crystal & space group & system & method & remark & result \\
\hline
Ba2HfMnO6 & P4/mmm & - & DFT-r2SCAN & - & largest local magnetic moment (spin contribution) 3.120 μ_B \\
Ti4CoNi3Si4 & Pm & -2% biaxial strain in the (001) plane & DFT (LDA) & - & average DOS within approximately ±0.4 eV of the Fermi level 0.564 states/eV per atom; E(ε) − E(0) 10.76 meV/atom; average in-plane stress (σ_xx + σ_yy)/2 (tensile > 0) -7.335 GPa \\
TiGe3O8 & C2/m, no. 12 & +2% isotropic strain within the (010) plane & DFT-PBEsol & - & electron effective mass 1.15 m₀ \\
Cd3MnO4 & Pm-3m, no. 221 & - & DFT-PBE & not the ground state & cell volume per atom 13.1 A^3/atom \\